Computed values

formula	system	theory	hydrogen–tantalum bond distance in the defect center [Å]
m-hafnia	interstitial hydrogen adjacent to a tantalum-on-hafnium substitution (H_{i}–Ta_{Hf}), C1 geometry, q = -1	RPBE at r²SCAN's lattice	1.810